[DD-PBE0 on HSE06 geometries] m-hafnium oxide, In–N complex (In(Hf)–N(O)), charge +1, spin 1/2, on the O site with 3 Hf at a mean 2.08 Å, about C1 symmetry, nucleus: Hf with 7 O at 2.05 to 2.27 Å, 3.08 Å from the atom with the most spin (remark: the isotropic part lacks core polarization): isotropic ¹⁷⁷Hf hyperfine coupling a = 16.8 MHz, axial ¹⁷⁷Hf hyperfine coupling b (A∥ = a + 2b) = 1.54 MHz